DFT results

With DFT-PBEsol, we obtain for Ta2NbPt (Fm-3m) a density of states within about 0.2 eV of the Fermi level of 0.981 states/eV per atom, a mean Fermi velocity of 3.495 10⁵ m/s, a shear modulus (Hill average) of 89.23 GPa, a Young's modulus (Hill average) of 237.3 GPa, an elastic constant C11 of 326.9 GPa and an elastic constant C12 of 185.3 GPa.